DFT results

optB88-vdW gives the TiPdZn2 (110) surface (space group F-43m) (t_film = 4.3 Å) (remark: doubtful: it includes the strain energy of another functional's geometry) a surface energy of 1.4 J/m2. PBEsol predicts that neutral H at an interstitial site in RuIrO4 (space group I4_1md) (cell size N_atoms = 24) has a density of states within about 0.4 eV of the Fermi level of 0.456 states/eV per atom. PBEsol predicts that Ag-site Hg in Sr4PtAg (space group P4/mmm) (1/4 substitution) has a density of states within about 0.4 eV of the Fermi level of 0.698 states/eV per atom. r²SCAN predicts that O-site P (site 3 of 3) in NaCr3O8 (space group C2/m) (1/24 substitution) has a calculated widest gap near the Fermi level of 0.889 eV and a calculated gap between filled and empty levels of 0.889 eV. r2SCAN+rVV10 gives Pd-site Co in a sheet of PdF4 (1/4 substitution) a net spin moment of the cell of 2.905 μB and a largest spin moment on one atom of 2.467 μB. PBEsol predicts that the (100) surface of YbVO4 (space group I41/amd) (7.0 Å film) has a mean distance to the nearest neighbour of 1.783 Å, a distance between the film's outermost nuclei of 6.024 Å and a shortest distance between two atoms of 1.662 Å. HSE06 gives the Sc4Pt2AgZn (11-20) surface (space group R-3m) (t_film = 4.7 Å) (remark: doubtful: it includes the strain energy of another functional's geometry) a surface energy of 1.2 J/m2. PBEsol predicts that a (110) film of NbRh2Al (about 8 Å thick, with Sn for the outermost Al) has a work function of 4.5 eV. vdW-DF-C09 predicts that a neutral Sb vacancy (site 3 of 3) in La2MnRh3Sb4 (space group P-4m2) (cell size N_atoms = 30) has a density of states within about 0.4 eV of the Fermi level of 0.603 states/eV per atom, a spin polarisation near the Fermi level of -1.32 %, a net spin moment of the cell of 11.38 μB and a largest spin moment on one atom of 3.580 μB. HSE06 predicts that Ni-site Ag in ZrIr2Ni (space group P4/mmm) (1/8 substitution) has a density of states within about 0.4 eV of the Fermi level of 0.595 states/eV per atom. PBEsol gives La-site Hf in perovskite LaLuO3 (1/8 substitution) a calculated widest gap near the Fermi level of 3.768 eV and a calculated gap between filled and empty levels of 0.000 eV. As measured, undoped LaLuO3 (perovskite, Pnma) has an optical gap of 5.6 eV. HSE06 gives the BaVNiP2 (100) surface (space group I-4m2) (t_film = 3.9 Å) (remark: doubtful: it includes the strain energy of another functional's geometry) a surface energy of 1.0 J/m2. SOGGA predicts that Cu-site Pd (site 1 of 3) in Zr2NiCu3Si4 (space group P-4m2) (1/12 substitution) has a density of states within about 0.4 eV of the Fermi level of 0.280 states/eV per atom. optB88-vdW predicts that Hf4Ni3P8 (space group P-4m2) has a density of states within about 0.4 eV of the Fermi level of 0.409 states/eV per atom. HSE06 predicts that the GaAl2PSb2 (100) surface (space group Imm2) (t_film = 4.2 Å) has a mean distance to the nearest neighbour of 2.412 Å, a distance between the film's outermost nuclei of 2.909 Å and a shortest distance between two atoms of 2.296 Å. HSE06 predicts that Mn2Fe3Co2Ni3 (space group Pm) has a density of states within about 0.4 eV of the Fermi level of 0.362 states/eV per atom, a spin polarisation near the Fermi level of -43.35 % and a largest spin moment on one atom of 3.674 μB. r²SCAN gives Ag4TiSiTe6 (space group Cm) an energy of mixing from Ag2TiTe3 and Ag2SiTe3 in the Cmc21 structure of -2.023 meV/atom. PET-MAD-S 1.6 (machine-learned potential) predicts that MoAs (space group P-6m2) has a volume of 16 Å³/atom. PBEsol predicts that Pd4AgAu2 (space group C2/c) has a density of states within about 0.4 eV of the Fermi level of 1.067 states/eV per atom and an energy of mixing from Pd4Au3 and Pd4Ag3 in the Immm structure of -6.400 meV/atom. PBEsol predicts that a neutral Zn-on-Pd antisite in PdZn3 (space group I4/mmm) (36-atom cell, Zn-rich) has a defect formation energy of 0.0 eV. r2SCAN+rVV10 predicts that the Rb2LiCrBr6 (10-10) surface (space group P-3m1) (t_film = 12.6 Å) has a net moment of 0.3 μB/atom. HSE06 gives Zr2Ti4NbN7 (space group Immm) an energy of formation of -1.7 eV/atom. PBEsol gives TiRhCu4 (space group F-43m) a density of states within about 0.4 eV of the Fermi level of 0.636 states/eV per atom. SOGGA gives La2YIn3Se4S2 (space group P-1) (remark: doubtful: it includes the strain energy of another functional's geometry) an energy of mixing from La2YIn3S6 and La2YIn3Se6 in the C2/m structure of -1.643 meV/atom. r²SCAN gives the CaBi (10-10) surface (space group P6_3/mmc) (t_film = 16.8 Å) (remark: doubtful) a work function of 2.9 eV. PBEsol+DMFT predicts that the CaRhN (110) surface (space group P4/mmm) (t_film = 5.0 Å) has a largest lasting moment of a d shell in the paramagnet of 0.097 μB, a largest instantaneous moment of a d shell of 1.223 μB and a mass enhancement of the quasiparticles of 1.100. HSE06 gives Ir3Rh15Al16Ga2 (space group P1) (pair in the middle configuration) (remark: doubtful: it includes the strain energy of another functional's geometry) an interaction energy of the pair (negative for attraction) of -0.034 eV. HISS gives the Zr3PtPd2Al3 (10-10) surface (space group P-62m) (t_film = 17.9 Å) a calculated band gap of 0.0 eV. vdW-DF2 predicts that Nb substituting for Zn in ZnTe (space group P6422) (1 in 12) (remark: doubtful: the moment doesn't fit the electron count, so bands are partly filled on this k-mesh) has a calculated gap between filled and empty levels of 0.000 eV. HSE06 predicts that neutral Se on the S site (site 2 of 2) in W2SSe3 (space group P3m1) (48-atom supercell, referenced to the pure elements) (remark: doubtful: it includes the strain energy of another functional's geometry) has a defect formation energy of 0.3 eV. LDA predicts that CoAl (space group P2_13) has a density of states within about 0.4 eV of the Fermi level of 0.962 states/eV per atom. MACE-MPA-0+D3(BJ) (machine-learned potential) predicts that Li4Nb4S7O (space group Cm) has a volume of 15 Å³/atom.